compound	system	functional	remark	quadrupole coupling C_Q of ¹⁷O [MHz]
a-InGaZnO (In:Ga:Zn = 1:2:1)	O atom (bonded to 2 In and 1 Ga; 3.47 Å from the defect) at interstitial H (charge +1; as a hydroxyl; nearest metals Ga at 2.5 Å, Ga at 2.5 Å, Zn at 2.9 Å, In at 3.0 Å and In at 3.9 Å)	HSE06 on r²SCAN geometries	such values missed their lab check; a learned potential made the glass	5.97